Calculated properties

| compound | case | method | remark | energy of the final state relative to the neutral site alone and HF in the gas [eV] |
|---|---|---|---|---|
| regular Si-O bond near the a-HfO2/a-SiO2 interface | 1.3 Å into the amorphous SiO2 from interface 1, total charge 0, reaction: Si-O + HF → Si-F + H-O | r2SCAN+rVV10 | one path at one site in one model; an end point may not be fully relaxed; not checked against measurements | 0.91 |